{"formula": "Sc2TiPt3", "sg": "Immm, #71", "xc": "r²SCAN+rVV10", "bulk modulus B [GPa]": 161}
{"formula": "HfTi3N", "sg": "C2/m, #12", "case": "(31-2) surface", "xc": "r2SCAN", "remark": "on (31−2), next to Hf and Ti", "energy of dissociatively adsorbed H2O with adjacent fragments, using the r²SCAN functional [eV]": -4.55}
{"formula": "In3Te2", "sg": "R-3m", "xc": "r2SCAN", "volume [Å^3/atom]": 31}
{"formula": "Ti8C7N", "sg": "Fm-3m, #225", "xc": "r2SCAN", "bulk modulus B [GPa]": 269}
{"formula": "CdIn4Sb4Se", "sg": "R3m, #160", "case": "oxygen interstitial", "xc": "the study of a defect (r²SCAN+rVV10, against HSE06's band edges)", "defect formation enthalpy at mid-gap EF under the growth conditions most favourable to the defect [eV]": 1.74, "formation energy of the interstitial with the Fermi level at midgap, referenced to the pure element [eV]": -1.17}
{"formula": "Ba3BiO", "sg": "Pm-3m, #221", "xc": "r²SCAN+rVV10", "bulk modulus B [GPa]": 43}
{"formula": "HoNi4In6", "sg": "I-42m", "case": "(112) surface, no spin", "xc": "r2SCAN", "γ_surf [J/m²]": 1.3}
{"formula": "Sc3MgC", "sg": "Pm-3m, #221", "xc": "LDA", "density ρ [g cm⁻³]": 3.08, "energy above the lowest-energy combination of other phases [meV/atom]": -14, "density of states at the Fermi level [per eV per atom]": 1.54}
{"formula": "tungsten hexaazide (W(N3)6)", "sg": "P-3, #147", "case": "(11-20) surface", "xc": "r²SCAN+rVV10", "remark": "perhaps lowered by a distortion", "γ_surf [J/m²]": 0.1}
{"formula": "La2Te4O11", "sg": "C2/c", "xc": "an optimally tuned hybrid (PBE-based)", "optimally tuned αSR [%]": 25.0, "Wannier spread Ω of the orbital used for tuning [Å²]": 0.99}
{"formula": "AgHg2AlSe4", "sg": "I-42m, #121", "xc": "r²SCAN+rVV10", "density ρ [g cm⁻³]": 6.66, "energy above the lowest-energy combination of other phases [meV/atom]": 17, "E_coh [eV/atom]": 2.85}
{"formula": "Ba4TiNb9O18", "sg": "P4/mmm", "xc": "r2SCAN", "shear modulus [GPa]": 117, "elastic modulus (E) [GPa]": 292}